Relaxed structures from a DFT study of an ordered alloy with Be on 1 of 8 In sites in InP (F-43m); neutral In7BeP8 cell of symmetry F-43m, in shear on (111) along [11-2]

They can include metastable forms, forms that only their symmetry keeps from distorting, and reference structures, such as a clean host or a free molecule. Many lattices were held, and may come from another functional.

The crystal with its guest (In7BeP8), relaxed in r2SCAN with the lattice free:
{"group": "F-43m", "cell": {"a": 11.578}, "sites": [["Be", "4c", 0.25, 0.25, 0.25], ["In", "4d", 0.25, 0.25, 0.75], ["In", "24f", 0, 0, 0.2554], ["P", "16e", 0.1243, 0.1243, 0.8757], ["P", "16e", 0.1362, 0.1362, 0.3638]]}

The crystal with its guest (In7BeP8), relaxed in r2SCAN with its shear strain held at 1.4% and its other strains free:
{"group": "Cm", "cell": {"a": 14.115, "b": 8.203, "c": 8.235, "beta": 125.53}, "sites": [["Be", "2a", 0.0001, 0, 0.0001], ["In", "2a", 0.0052, 0.5, 0.005], ["In", "2a", 0.4943, 0.5, 0.4941], ["In", "2a", 0.4999, 0, 0.4997], ["In", "4b", 0.2498, 0.2554, 0.4941], ["In", "4b", 0.2498, 0.2554, 0.005], ["P", "2a", 0.3744, 0, 0.6261], ["P", "2a", 0.3745, 0, 0.1233], ["P", "2a", 0.3864, 0.5, 0.6588], ["P", "2a", 0.3865, 0.5, 0.1143], ["P", "4b", 0.1138, 0.2275, 0.114], ["P", "4b", 0.126, 0.2484, 0.6262]]}

The crystal with its guest (In7BeP8), relaxed in r2SCAN with its shear strain held at 3.5% and its other strains free:
{"group": "Cm", "cell": {"a": 14.017, "b": 8.231, "c": 8.307, "beta": 125.96}, "sites": [["Be", "2a", 0.0001, 0, 0.0001], ["In", "2a", 0.0049, 0.5, 0.0044], ["In", "2a", 0.4939, 0.5, 0.4934], ["In", "2a", 0.4996, 0, 0.4993], ["In", "4b", 0.2495, 0.2555, 0.4935], ["In", "4b", 0.2495, 0.2554, 0.0043], ["P", "2a", 0.3746, 0, 0.6266], ["P", "2a", 0.3748, 0, 0.1241], ["P", "2a", 0.3867, 0.5, 0.6591], ["P", "2a", 0.3869, 0.5, 0.1152], ["P", "4b", 0.1139, 0.2276, 0.1144], ["P", "4b", 0.1263, 0.2484, 0.6268]]}

The crystal with its guest (In7BeP8), relaxed in r2SCAN with its shear strain held at 7% and its other strains free:
{"group": "Cm", "cell": {"a": 13.866, "b": 8.28, "c": 8.426, "beta": 126.77}, "sites": [["Be", "2a", 0.4997, 0.5, 0.9995], ["In", "2a", 0.0044, 0.5, 0.0036], ["In", "2a", 0.4934, 0.5, 0.4925], ["In", "2a", 0.4994, 0, 0.4988], ["In", "4b", 0.2491, 0.2552, 0.0036], ["In", "4b", 0.2491, 0.2554, 0.4927], ["P", "2a", 0.3751, 0, 0.6272], ["P", "2a", 0.3753, 0, 0.1253], ["P", "2a", 0.3872, 0.5, 0.6593], ["P", "2a", 0.3874, 0.5, 0.1164], ["P", "4b", 0.1139, 0.2277, 0.1147], ["P", "4b", 0.1269, 0.2483, 0.6277]]}

The crystal with its guest (In7BeP8), relaxed in r2SCAN with its shear strain held at 10.5% and its other strains free:
{"group": "Cm", "cell": {"a": 13.728, "b": 8.336, "c": 8.544, "beta": 127.7}, "sites": [["Be", "2a", 0.4997, 0.5, 0.9995], ["In", "2a", 0.0039, 0.5, 0.0029], ["In", "2a", 0.493, 0.5, 0.492], ["In", "2a", 0.4992, 0, 0.4985], ["In", "4b", 0.2487, 0.2554, 0.4921], ["In", "4b", 0.2487, 0.2552, 0.0031], ["P", "2a", 0.3754, 0, 0.6274], ["P", "2a", 0.3757, 0, 0.1261], ["P", "2a", 0.3878, 0.5, 0.6597], ["P", "2a", 0.388, 0.5, 0.1175], ["P", "4b", 0.1138, 0.2278, 0.1147], ["P", "4b", 0.1275, 0.2483, 0.6283]]}

The crystal with its guest (In7BeP8), relaxed in r2SCAN with its shear strain held at 14% and its other strains free:
{"group": "Cm", "cell": {"a": 13.603, "b": 8.389, "c": 8.663, "beta": 128.71}, "sites": [["Be", "2a", 0.4999, 0.5, 0.0001], ["In", "2a", 0.0031, 0.5, 0.0022], ["In", "2a", 0.4928, 0.5, 0.4917], ["In", "2a", 0.4989, 0, 0.4982], ["In", "4b", 0.2482, 0.2552, 0.0026], ["In", "4b", 0.2483, 0.2555, 0.4916], ["P", "2a", 0.3756, 0, 0.6275], ["P", "2a", 0.376, 0, 0.1265], ["P", "2a", 0.3885, 0.5, 0.6597], ["P", "2a", 0.3887, 0.5, 0.1187], ["P", "4b", 0.1136, 0.2279, 0.1146], ["P", "4b", 0.1281, 0.2483, 0.629]]}

The crystal with its guest (In7BeP8), relaxed in r2SCAN with its shear strain held at 17.5% and its other strains free:
{"group": "Cm", "cell": {"a": 13.491, "b": 8.442, "c": 8.782, "beta": 129.77}, "sites": [["Be", "2a", 0.4999, 0.5, 0.0003], ["In", "2a", 0.0023, 0.5, 0.0014], ["In", "2a", 0.4925, 0.5, 0.4914], ["In", "2a", 0.4988, 0, 0.4981], ["In", "4b", 0.2477, 0.2551, 0.0023], ["In", "4b", 0.2479, 0.2554, 0.4911], ["P", "2a", 0.376, 0, 0.6275], ["P", "2a", 0.3764, 0, 0.1272], ["P", "2a", 0.3891, 0.5, 0.6597], ["P", "2a", 0.3893, 0.5, 0.1199], ["P", "4b", 0.1133, 0.228, 0.1142], ["P", "4b", 0.1289, 0.2483, 0.6297]]}

The crystal with its guest (In7BeP8), relaxed in r2SCAN with its shear strain held at 21% and its other strains free:
{"group": "Cm", "cell": {"a": 13.4, "b": 8.491, "c": 8.903, "beta": 130.92}, "sites": [["Be", "2a", 0.4999, 0.5, 0.0001], ["In", "2a", 0.0013, 0.5, 0.0006], ["In", "2a", 0.4923, 0.5, 0.4913], ["In", "2a", 0.4986, 0, 0.498], ["In", "4b", 0.2472, 0.2552, 0.0022], ["In", "4b", 0.2473, 0.2553, 0.4906], ["P", "2a", 0.3765, 0, 0.6275], ["P", "2a", 0.3767, 0, 0.1277], ["P", "2a", 0.3899, 0.5, 0.6597], ["P", "2a", 0.39, 0.5, 0.1211], ["P", "4b", 0.113, 0.2282, 0.1138], ["P", "4b", 0.1299, 0.2483, 0.6305]]}

The crystal with its guest (In7BeP8), relaxed in r2SCAN with its shear strain held at 24.5% and its other strains free:
{"group": "Cm", "cell": {"a": 13.316, "b": 8.541, "c": 9.023, "beta": 132.1}, "sites": [["Be", "2a", 0.4999, 0.5, 0.0002], ["In", "2a", 0.0003, 0.5, 0.9997], ["In", "2a", 0.4921, 0.5, 0.4914], ["In", "2a", 0.4985, 0, 0.4981], ["In", "4b", 0.2467, 0.2551, 0.0019], ["In", "4b", 0.2468, 0.2553, 0.4901], ["P", "2a", 0.3769, 0, 0.6274], ["P", "2a", 0.3772, 0, 0.1283], ["P", "2a", 0.3907, 0.5, 0.1223], ["P", "2a", 0.3908, 0.5, 0.6599], ["P", "4b", 0.1126, 0.2284, 0.1132], ["P", "4b", 0.1308, 0.2483, 0.6311]]}

The crystal with its guest (In7BeP8), relaxed in r2SCAN with its shear strain held at 28% and its other strains free:
{"group": "Cm", "cell": {"a": 13.248, "b": 8.582, "c": 9.145, "beta": 133.3}, "sites": [["Be", "2a", 0.4998, 0.5, 0], ["In", "2a", 0.4918, 0.5, 0.4914], ["In", "2a", 0.4985, 0, 0.4982], ["In", "2a", 0.4989, 0, 0.9985], ["In", "4b", 0.246, 0.255, 0.0019], ["In", "4b", 0.2461, 0.2552, 0.4894], ["P", "2a", 0.3776, 0, 0.6273], ["P", "2a", 0.3779, 0, 0.129], ["P", "2a", 0.3915, 0.5, 0.1238], ["P", "2a", 0.3917, 0.5, 0.66], ["P", "4b", 0.1121, 0.2283, 0.1124], ["P", "4b", 0.132, 0.2482, 0.6322]]}

The crystal with its guest (In7BeP8), relaxed in r2SCAN with its shear strain held at 31.5% and its other strains free:
{"group": "Cm", "cell": {"a": 13.199, "b": 8.616, "c": 9.27, "beta": 134.54}, "sites": [["Be", "2a", 0.4997, 0.5, 0.9997], ["In", "2a", 0.4914, 0.5, 0.4913], ["In", "2a", 0.4973, 0, 0.9971], ["In", "2a", 0.4983, 0, 0.4982], ["In", "4b", 0.2452, 0.2549, 0.0016], ["In", "4b", 0.2452, 0.2551, 0.4887], ["P", "2a", 0.3785, 0, 0.6276], ["P", "2a", 0.3788, 0, 0.1298], ["P", "2a", 0.3926, 0.5, 0.1253], ["P", "2a", 0.3927, 0.5, 0.66], ["P", "4b", 0.1116, 0.2284, 0.1116], ["P", "4b", 0.1334, 0.2481, 0.6335]]}

The crystal with its guest (In7BeP8), relaxed in r2SCAN with its shear strain held at 35% and its other strains free:
{"group": "Cm", "cell": {"a": 13.123, "b": 8.638, "c": 9.185, "beta": 134.25}, "sites": [["Be", "2a", 0.4997, 0.5, 0.0005], ["In", "2a", 0.0001, 0, 0.502], ["In", "2a", 0.0002, 0.5, 0.5094], ["In", "2a", 0.0002, 0.5, 0.0051], ["In", "4b", 0.2434, 0.2547, 0.9994], ["In", "4b", 0.2571, 0.2453, 0.513], ["P", "2a", 0.2336, 0, 0.3398], ["P", "2a", 0.2486, 0, 0.8684], ["P", "2a", 0.2512, 0.5, 0.3711], ["P", "2a", 0.2662, 0.5, 0.8725], ["P", "4b", 0.4998, 0.2479, 0.3643], ["P", "4b", 0.4998, 0.2717, 0.8888]]}

The crystal with its guest (In7BeP8), relaxed in r2SCAN with its shear strain held at 40.25% and its other strains free:
{"group": "Cm", "cell": {"a": 12.993, "b": 8.652, "c": 8.863, "beta": 132.36}, "sites": [["Be", "2a", 0.4984, 0.5, 0.0004], ["In", "2a", 0.0004, 0, 0.5015], ["In", "2a", 0.0006, 0.5, 0.0097], ["In", "2a", 0.0011, 0.5, 0.5122], ["In", "4b", 0.2429, 0.2535, 0.0016], ["In", "4b", 0.2586, 0.2456, 0.5166], ["P", "2a", 0.2355, 0, 0.3398], ["P", "2a", 0.2468, 0, 0.8628], ["P", "2a", 0.252, 0.5, 0.3687], ["P", "2a", 0.2638, 0.5, 0.8694], ["P", "4b", 0.4993, 0.272, 0.8897], ["P", "4b", 0.4998, 0.2471, 0.36]]}

The crystal with its guest (In7BeP8), relaxed in r2SCAN with its shear strain held at 39.38% and its other strains free:
{"group": "Cm", "cell": {"a": 13.014, "b": 8.651, "c": 8.915, "beta": 132.68}, "sites": [["Be", "2a", 0.4987, 0.5, 0.0005], ["In", "2a", 0.0004, 0, 0.5016], ["In", "2a", 0.0005, 0.5, 0.0089], ["In", "2a", 0.0009, 0.5, 0.5116], ["In", "4b", 0.243, 0.2538, 0.0011], ["In", "4b", 0.2584, 0.2456, 0.516], ["P", "2a", 0.2351, 0, 0.3397], ["P", "2a", 0.2471, 0, 0.8638], ["P", "2a", 0.2519, 0.5, 0.3692], ["P", "2a", 0.2643, 0.5, 0.8699], ["P", "4b", 0.4994, 0.2719, 0.8895], ["P", "4b", 0.4998, 0.2473, 0.3608]]}

The crystal with its guest (In7BeP8), relaxed in r2SCAN with its shear strain held at 38.5% and its other strains free:
{"group": "Cm", "cell": {"a": 13.037, "b": 8.646, "c": 8.973, "beta": 132.98}, "sites": [["Be", "2a", 0.4948, 0.5, 0.9961], ["In", "2a", 0.0001, 0.5, 0.0085], ["In", "2a", 0.0008, 0, 0.5009], ["In", "2a", 0.0015, 0.5, 0.5121], ["In", "4b", 0.243, 0.2533, 0.0016], ["In", "4b", 0.2587, 0.2455, 0.5153], ["P", "2a", 0.236, 0, 0.3405], ["P", "2a", 0.247, 0, 0.8646], ["P", "2a", 0.2522, 0.5, 0.369], ["P", "2a", 0.2644, 0.5, 0.8717], ["P", "4b", 0.0004, 0.253, 0.3615], ["P", "4b", 0.4994, 0.272, 0.8899]]}

The crystal with its guest (In7BeP8), relaxed in PBEsol with the lattice free:
{"group": "F-43m", "cell": {"a": 11.514}, "sites": [["Be", "4a", 0, 0, 0], ["In", "4b", 0, 0, 0.5], ["In", "24g", 0.0059, 0.25, 0.25], ["P", "16e", 0.1131, 0.1131, 0.1131], ["P", "16e", 0.1259, 0.1259, 0.6259]]}

The crystal with its guest (In7BeP8), relaxed in PBEsol with its shear strain held at 1.4% and its other strains free:
{"group": "Cm", "cell": {"a": 14.036, "b": 8.158, "c": 8.19, "beta": 125.53}, "sites": [["Be", "2a", 0, 0, 0], ["In", "2a", 0.0056, 0.5, 0.0054], ["In", "2a", 0.4939, 0.5, 0.4936], ["In", "2a", 0.4999, 0, 0.4997], ["In", "4b", 0.2498, 0.2559, 0.4936], ["In", "4b", 0.2498, 0.2559, 0.0055], ["P", "2a", 0.3742, 0, 0.6262], ["P", "2a", 0.3743, 0, 0.1229], ["P", "2a", 0.3871, 0.5, 0.6607], ["P", "2a", 0.3872, 0.5, 0.1138], ["P", "4b", 0.1132, 0.2263, 0.1134], ["P", "4b", 0.1262, 0.2482, 0.6264]]}

The crystal with its guest (In7BeP8), relaxed in PBEsol with its shear strain held at 3.5% and its other strains free:
{"group": "Cm", "cell": {"a": 13.94, "b": 8.186, "c": 8.261, "beta": 125.96}, "sites": [["Be", "2a", 0.5, 0.5, 0.9999], ["In", "2a", 0.0052, 0.5, 0.0046], ["In", "2a", 0.4936, 0.5, 0.4931], ["In", "2a", 0.4996, 0, 0.4992], ["In", "4b", 0.2495, 0.2559, 0.0049], ["In", "4b", 0.2495, 0.2561, 0.493], ["P", "2a", 0.3744, 0, 0.6266], ["P", "2a", 0.3746, 0, 0.1236], ["P", "2a", 0.3875, 0.5, 0.6611], ["P", "2a", 0.3877, 0.5, 0.1148], ["P", "4b", 0.1132, 0.2264, 0.1137], ["P", "4b", 0.1266, 0.2482, 0.627]]}

The crystal with its guest (In7BeP8), relaxed in PBEsol with its shear strain held at 7% and its other strains free:
{"group": "Cm", "cell": {"a": 13.793, "b": 8.233, "c": 8.381, "beta": 126.79}, "sites": [["Be", "2a", 0.4996, 0.5, 0.9992], ["In", "2a", 0.0046, 0.5, 0.0039], ["In", "2a", 0.4931, 0.5, 0.4922], ["In", "2a", 0.4994, 0, 0.4988], ["In", "4b", 0.249, 0.256, 0.4921], ["In", "4b", 0.249, 0.2558, 0.0042], ["P", "2a", 0.3749, 0, 0.6272], ["P", "2a", 0.3752, 0, 0.1249], ["P", "2a", 0.388, 0.5, 0.6612], ["P", "2a", 0.3883, 0.5, 0.116], ["P", "4b", 0.1132, 0.2265, 0.114], ["P", "4b", 0.1272, 0.2481, 0.628]]}

The crystal with its guest (In7BeP8), relaxed in PBEsol with its shear strain held at 10.5% and its other strains free:
{"group": "Cm", "cell": {"a": 13.653, "b": 8.288, "c": 8.497, "beta": 127.71}, "sites": [["Be", "2a", 0.4993, 0.5, 0.999], ["In", "2a", 0.004, 0.5, 0.0031], ["In", "2a", 0.4929, 0.5, 0.4918], ["In", "2a", 0.4992, 0, 0.4986], ["In", "4b", 0.2486, 0.256, 0.4914], ["In", "4b", 0.2486, 0.2558, 0.0037], ["P", "2a", 0.3751, 0, 0.6274], ["P", "2a", 0.3755, 0, 0.1258], ["P", "2a", 0.3886, 0.5, 0.6614], ["P", "2a", 0.389, 0.5, 0.1172], ["P", "4b", 0.113, 0.2266, 0.1139], ["P", "4b", 0.128, 0.2481, 0.6289]]}

The crystal with its guest (In7BeP8), relaxed in PBEsol with its shear strain held at 14% and its other strains free:
{"group": "Cm", "cell": {"a": 13.521, "b": 8.343, "c": 8.612, "beta": 128.69}, "sites": [["Be", "2a", 0.4991, 0.5, 0.9988], ["In", "2a", 0.0032, 0.5, 0.0022], ["In", "2a", 0.4929, 0.5, 0.4917], ["In", "2a", 0.4991, 0, 0.4984], ["In", "4b", 0.2482, 0.2559, 0.0034], ["In", "4b", 0.2482, 0.2561, 0.4907], ["P", "2a", 0.3753, 0, 0.6274], ["P", "2a", 0.3758, 0, 0.1265], ["P", "2a", 0.3893, 0.5, 0.6616], ["P", "2a", 0.3896, 0.5, 0.1186], ["P", "4b", 0.1126, 0.2268, 0.1136], ["P", "4b", 0.1288, 0.2482, 0.6297]]}

The crystal with its guest (In7BeP8), relaxed in PBEsol with its shear strain held at 17.5% and its other strains free:
{"group": "Cm", "cell": {"a": 13.412, "b": 8.398, "c": 8.73, "beta": 129.79}, "sites": [["Be", "2a", 0.4989, 0.5, 0.9988], ["In", "2a", 0.0021, 0.5, 0.0012], ["In", "2a", 0.4929, 0.5, 0.4919], ["In", "2a", 0.4988, 0, 0.4983], ["In", "4b", 0.2477, 0.256, 0.0033], ["In", "4b", 0.2478, 0.2562, 0.4901], ["P", "2a", 0.3755, 0, 0.627], ["P", "2a", 0.376, 0, 0.1269], ["P", "2a", 0.3903, 0.5, 0.6619], ["P", "2a", 0.3906, 0.5, 0.1201], ["P", "4b", 0.1122, 0.227, 0.1131], ["P", "4b", 0.1297, 0.2483, 0.6306]]}

The crystal with its guest (In7BeP8), relaxed in PBEsol with its shear strain held at 21% and its other strains free:
{"group": "Cm", "cell": {"a": 13.311, "b": 8.45, "c": 8.846, "beta": 130.92}, "sites": [["Be", "2a", 0.4987, 0.5, 0.9987], ["In", "2a", 0.0008, 0.5, 0], ["In", "2a", 0.4931, 0.5, 0.4922], ["In", "2a", 0.4986, 0, 0.4981], ["In", "4b", 0.2472, 0.2562, 0.0031], ["In", "4b", 0.2473, 0.2564, 0.4895], ["P", "2a", 0.3757, 0, 0.6266], ["P", "2a", 0.3761, 0, 0.1272], ["P", "2a", 0.3914, 0.5, 0.6624], ["P", "2a", 0.3916, 0.5, 0.1216], ["P", "4b", 0.1117, 0.2272, 0.1124], ["P", "4b", 0.1309, 0.2484, 0.6316]]}

The crystal with its guest (In7BeP8), relaxed in PBEsol with its shear strain held at 24.5% and its other strains free:
{"group": "Cm", "cell": {"a": 13.226, "b": 8.501, "c": 8.963, "beta": 132.12}, "sites": [["Be", "2a", 0.4985, 0.5, 0.9984], ["In", "2a", 0.4935, 0.5, 0.4928], ["In", "2a", 0.4984, 0, 0.498], ["In", "2a", 0.4992, 0, 0.9986], ["In", "4b", 0.2467, 0.2565, 0.0032], ["In", "4b", 0.2468, 0.2566, 0.4889], ["P", "2a", 0.3758, 0, 0.626], ["P", "2a", 0.3761, 0, 0.1274], ["P", "2a", 0.3927, 0.5, 0.6629], ["P", "2a", 0.3928, 0.5, 0.1233], ["P", "4b", 0.1109, 0.2276, 0.1115], ["P", "4b", 0.1321, 0.2487, 0.6326]]}

The crystal with its guest (In7BeP8), relaxed in PBEsol with its shear strain held at 28% and its other strains free:
{"group": "Cm", "cell": {"a": 13.152, "b": 8.544, "c": 9.08, "beta": 133.33}, "sites": [["Be", "2a", 0.4979, 0.5, 0.9978], ["In", "2a", 0.4939, 0.5, 0.4935], ["In", "2a", 0.4973, 0, 0.9969], ["In", "2a", 0.4983, 0, 0.4981], ["In", "4b", 0.246, 0.2566, 0.0033], ["In", "4b", 0.2461, 0.2567, 0.488], ["P", "2a", 0.3762, 0, 0.6256], ["P", "2a", 0.3764, 0, 0.1279], ["P", "2a", 0.3941, 0.5, 0.1251], ["P", "2a", 0.3941, 0.5, 0.6636], ["P", "4b", 0.11, 0.2277, 0.1104], ["P", "4b", 0.1338, 0.2488, 0.6341]]}

The crystal with its guest (In7BeP8), relaxed in PBEsol with its shear strain held at 31.5% and its other strains free:
{"group": "Cm", "cell": {"a": 13.094, "b": 8.579, "c": 9.201, "beta": 134.55}, "sites": [["Be", "2a", 0.497, 0.5, 0.997], ["In", "2a", 0.494, 0.5, 0.4938], ["In", "2a", 0.4951, 0, 0.995], ["In", "2a", 0.4985, 0, 0.4984], ["In", "4b", 0.2451, 0.2566, 0.0033], ["In", "4b", 0.2451, 0.2567, 0.4867], ["P", "2a", 0.377, 0, 0.6255], ["P", "2a", 0.3772, 0, 0.129], ["P", "2a", 0.3954, 0.5, 0.1269], ["P", "2a", 0.3956, 0.5, 0.6642], ["P", "4b", 0.1089, 0.2278, 0.1091], ["P", "4b", 0.136, 0.2487, 0.636]]}

The crystal with its guest (In7BeP8), relaxed in PBEsol with its shear strain held at 38.5% and its other strains free:
{"group": "Cm", "cell": {"a": 12.927, "b": 8.597, "c": 8.886, "beta": 132.99}, "sites": [["Be", "2a", 0.4998, 0.5, 0.0073], ["In", "2a", 0.0002, 0, 0.4985], ["In", "2a", 0.0006, 0.5, 0.0138], ["In", "2a", 0.0007, 0.5, 0.5069], ["In", "4b", 0.2397, 0.2555, 0.998], ["In", "4b", 0.2613, 0.244, 0.5193], ["P", "2a", 0.2337, 0, 0.3355], ["P", "2a", 0.2452, 0, 0.8631], ["P", "2a", 0.2539, 0.5, 0.3727], ["P", "2a", 0.2655, 0.5, 0.8678], ["P", "4b", 0.4995, 0.2724, 0.8949], ["P", "4b", 0.4997, 0.2474, 0.3549]]}

The crystal with its guest (In7BeP8), relaxed in PBEsol with its shear strain held at 42% and its other strains free:
{"group": "Cm", "cell": {"a": 12.87, "b": 8.557, "c": 8.691, "beta": 131.75}, "sites": [["Be", "2a", 0.4987, 0.5, 0.01], ["In", "2a", 0.001, 0.5, 0.5081], ["In", "2a", 0.0015, 0.5, 0.0243], ["In", "2a", 0.4998, 0.5, 0.4928], ["In", "4b", 0.2375, 0.2537, 0.9985], ["In", "4b", 0.2641, 0.2444, 0.5255], ["P", "2a", 0.2363, 0, 0.3369], ["P", "2a", 0.2422, 0, 0.8538], ["P", "2a", 0.2568, 0.5, 0.3724], ["P", "2a", 0.2625, 0.5, 0.8639], ["P", "4b", 0.4993, 0.2453, 0.3457], ["P", "4b", 0.4997, 0.2725, 0.8991]]}

The crystal with its guest (In7BeP8), relaxed in PBEsol with its shear strain held at 35% and its other strains free:
{"group": "Cm", "cell": {"a": 13.015, "b": 8.599, "c": 9.104, "beta": 134.23}, "sites": [["Be", "2a", 0.0002, 0, 0.0051], ["In", "2a", 0.0001, 0.5, 0.5061], ["In", "2a", 0.0004, 0, 0.5002], ["In", "2a", 0.4998, 0, 0.0086], ["In", "4b", 0.2406, 0.2565, 0.997], ["In", "4b", 0.2598, 0.244, 0.5158], ["P", "2a", 0.2325, 0, 0.3361], ["P", "2a", 0.2468, 0, 0.8684], ["P", "2a", 0.2528, 0.5, 0.3732], ["P", "2a", 0.2673, 0.5, 0.8707], ["P", "4b", 0, 0.2519, 0.3601], ["P", "4b", 0.4997, 0.2723, 0.8929]]}

The crystal with its guest (In7BeP8), relaxed in RPBE with the lattice free:
{"group": "F-43m", "cell": {"a": 11.778}, "sites": [["Be", "4a", 0, 0, 0], ["In", "4b", 0, 0, 0.5], ["In", "24g", 0.0053, 0.25, 0.25], ["P", "16e", 0.1134, 0.1134, 0.1134], ["P", "16e", 0.1257, 0.1257, 0.6257]]}

The crystal with its guest (In7BeP8), relaxed in RPBE with its shear strain held at 1.4% and its other strains free:
{"group": "Cm", "cell": {"a": 14.358, "b": 8.344, "c": 8.378, "beta": 125.53}, "sites": [["Be", "2a", 0.0001, 0, 0.0002], ["In", "2a", 0.0051, 0.5, 0.0049], ["In", "2a", 0.4944, 0.5, 0.4942], ["In", "2a", 0.4998, 0, 0.4997], ["In", "4b", 0.2498, 0.2554, 0.4942], ["In", "4b", 0.2498, 0.2553, 0.0049], ["P", "2a", 0.3745, 0, 0.626], ["P", "2a", 0.3745, 0, 0.1235], ["P", "2a", 0.3868, 0.5, 0.6601], ["P", "2a", 0.3869, 0.5, 0.1139], ["P", "4b", 0.1134, 0.2267, 0.1136], ["P", "4b", 0.1259, 0.2486, 0.6261]]}

The crystal with its guest (In7BeP8), relaxed in RPBE with its shear strain held at 3.5% and its other strains free:
{"group": "Cm", "cell": {"a": 14.261, "b": 8.371, "c": 8.451, "beta": 125.96}, "sites": [["Be", "2a", 0.0002, 0, 0.0004], ["In", "2a", 0.0047, 0.5, 0.0042], ["In", "2a", 0.4941, 0.5, 0.4937], ["In", "2a", 0.4996, 0, 0.4992], ["In", "4b", 0.2495, 0.2553, 0.0043], ["In", "4b", 0.2495, 0.2555, 0.4936], ["P", "2a", 0.3747, 0, 0.6264], ["P", "2a", 0.3748, 0, 0.1242], ["P", "2a", 0.3871, 0.5, 0.6603], ["P", "2a", 0.3873, 0.5, 0.1147], ["P", "4b", 0.1135, 0.2268, 0.1139], ["P", "4b", 0.1262, 0.2486, 0.6266]]}

The crystal with its guest (In7BeP8), relaxed in RPBE with its shear strain held at 7% and its other strains free:
{"group": "Cm", "cell": {"a": 14.113, "b": 8.419, "c": 8.575, "beta": 126.78}, "sites": [["Be", "2a", 0.0001, 0, 0.0002], ["In", "2a", 0.0042, 0.5, 0.0035], ["In", "2a", 0.4936, 0.5, 0.4928], ["In", "2a", 0.4994, 0, 0.4988], ["In", "4b", 0.2491, 0.2554, 0.4928], ["In", "4b", 0.2491, 0.2553, 0.0036], ["P", "2a", 0.3751, 0, 0.6269], ["P", "2a", 0.3753, 0, 0.1253], ["P", "2a", 0.3876, 0.5, 0.6605], ["P", "2a", 0.3878, 0.5, 0.1158], ["P", "4b", 0.1135, 0.2268, 0.1142], ["P", "4b", 0.1268, 0.2485, 0.6275]]}

The crystal with its guest (In7BeP8), relaxed in RPBE with its shear strain held at 10.5% and its other strains free:
{"group": "Cm", "cell": {"a": 13.972, "b": 8.47, "c": 8.697, "beta": 127.69}, "sites": [["Be", "2a", 0.5, 0.5, 0.0001], ["In", "2a", 0.0037, 0.5, 0.0029], ["In", "2a", 0.4932, 0.5, 0.4921], ["In", "2a", 0.4991, 0, 0.4985], ["In", "4b", 0.2487, 0.2552, 0.0031], ["In", "4b", 0.2487, 0.2554, 0.4922], ["P", "2a", 0.3754, 0, 0.6273], ["P", "2a", 0.3757, 0, 0.1261], ["P", "2a", 0.3881, 0.5, 0.6606], ["P", "2a", 0.3883, 0.5, 0.1167], ["P", "4b", 0.1135, 0.2268, 0.1143], ["P", "4b", 0.1274, 0.2484, 0.6282]]}

The crystal with its guest (In7BeP8), relaxed in RPBE with its shear strain held at 14% and its other strains free:
{"group": "Cm", "cell": {"a": 13.844, "b": 8.522, "c": 8.818, "beta": 128.68}, "sites": [["Be", "2a", 0.5, 0.5, 0.0003], ["In", "2a", 0.0031, 0.5, 0.0022], ["In", "2a", 0.4931, 0.5, 0.4919], ["In", "2a", 0.4989, 0, 0.4981], ["In", "4b", 0.2482, 0.2552, 0.0027], ["In", "4b", 0.2484, 0.2554, 0.4917], ["P", "2a", 0.3758, 0, 0.6275], ["P", "2a", 0.376, 0, 0.1267], ["P", "2a", 0.3887, 0.5, 0.6608], ["P", "2a", 0.3889, 0.5, 0.1178], ["P", "4b", 0.1133, 0.2269, 0.1142], ["P", "4b", 0.128, 0.2484, 0.6288]]}

The crystal with its guest (In7BeP8), relaxed in RPBE with its shear strain held at 17.5% and its other strains free:
{"group": "Cm", "cell": {"a": 13.733, "b": 8.573, "c": 8.941, "beta": 129.74}, "sites": [["Be", "2a", 0.0001, 0, 0.0007], ["In", "2a", 0.0023, 0.5, 0.0014], ["In", "2a", 0.4928, 0.5, 0.4917], ["In", "2a", 0.4986, 0, 0.4979], ["In", "4b", 0.2478, 0.2552, 0.0023], ["In", "4b", 0.248, 0.2554, 0.4912], ["P", "2a", 0.3761, 0, 0.6275], ["P", "2a", 0.3763, 0, 0.1272], ["P", "2a", 0.3893, 0.5, 0.661], ["P", "2a", 0.3895, 0.5, 0.1189], ["P", "4b", 0.113, 0.2269, 0.1139], ["P", "4b", 0.1287, 0.2484, 0.6294]]}

The crystal with its guest (In7BeP8), relaxed in RPBE with its shear strain held at 21% and its other strains free:
{"group": "Cm", "cell": {"a": 13.639, "b": 8.622, "c": 9.065, "beta": 130.86}, "sites": [["Be", "2a", 0.0002, 0, 0.0009], ["In", "2a", 0.0014, 0.5, 0.0006], ["In", "2a", 0.4926, 0.5, 0.4916], ["In", "2a", 0.4985, 0, 0.4978], ["In", "4b", 0.2473, 0.2551, 0.0021], ["In", "4b", 0.2475, 0.2554, 0.4907], ["P", "2a", 0.3765, 0, 0.6275], ["P", "2a", 0.3768, 0, 0.1277], ["P", "2a", 0.39, 0.5, 0.6611], ["P", "2a", 0.3901, 0.5, 0.12], ["P", "4b", 0.1127, 0.227, 0.1134], ["P", "4b", 0.1295, 0.2484, 0.6301]]}

The crystal with its guest (In7BeP8), relaxed in RPBE with its shear strain held at 24.5% and its other strains free:
{"group": "Cm", "cell": {"a": 13.56, "b": 8.669, "c": 9.189, "beta": 132.06}, "sites": [["Be", "2a", 0.0002, 0, 0.001], ["In", "2a", 0.0004, 0.5, 0.9998], ["In", "2a", 0.4924, 0.5, 0.4916], ["In", "2a", 0.4985, 0, 0.4982], ["In", "4b", 0.2468, 0.255, 0.0021], ["In", "4b", 0.247, 0.2553, 0.4901], ["P", "2a", 0.3769, 0, 0.6273], ["P", "2a", 0.3773, 0, 0.1284], ["P", "2a", 0.3907, 0.5, 0.121], ["P", "2a", 0.3907, 0.5, 0.6611], ["P", "4b", 0.1122, 0.227, 0.1127], ["P", "4b", 0.1304, 0.2483, 0.6309]]}
